Q: What does r2SCAN+rVV10 give for the reaction O-H* + ZrCl4 → O-ZrCl3* + HCl (first ligand exchange) on chlorinated α-Al$_2$O$_3$(0001) with surface densities of 5.1 nm⁻² terminal Cl and 5.1 nm⁻² bridging OH (1.37 nm² cell)?
A: The newly formed Zr–O bond distance in the final state is 2.27 Å.